Calculated properties

We ran r2SCAN + harmonic transition-state theory on a regular Si-O bond near the interface of amorphous HfO2 on amorphous SiO2 (model 2) (0.7 Å into the amorphous SiO2 from interface 1, total charge 0, reaction: Si-O + H2 → Si-H + H-O) (remark: one path at one site in one model; an end point may not be fully relaxed; may include a change elsewhere in the stack; only H's modes are counted; no tunnelling; not checked against measurements) and found that its kinetic isotope effect on the forward rate, hydrogen over deuterium (at 125 °C) is 1.0, its kinetic isotope effect on the forward rate, hydrogen over deuterium (at 400 °C) is 1.3, its kinetic isotope effect on the reverse rate, hydrogen over deuterium (at 125 °C) is 2.8 and its kinetic isotope effect on the reverse rate, hydrogen over deuterium (at 400 °C) is 2.0. When an N vacancy near the Si₃N₄/polar-Al₀.₂₅Ga₀.₇₅N interfaces (3.4 Å into the amorphous Si3N4 from interface 1, the metal face, (0001), of Al0.25Ga0.75N against Si3N4, total charge +1, reaction: the N vacancy + H2 → 2 H on its cations) is calculated with r2SCAN + harmonic transition-state theory (remark: one path at one site in one model; only H's modes are counted; no tunnelling; not checked against measurements), the kinetic isotope effect on the forward rate, hydrogen over deuterium (at 125 °C) is 1.8, the kinetic isotope effect on the forward rate, hydrogen over deuterium (at 400 °C) is 1.9, the kinetic isotope effect on the reverse rate, hydrogen over deuterium (at 125 °C) is 1.8 and the kinetic isotope effect on the reverse rate, hydrogen over deuterium (at 400 °C) is 1.5.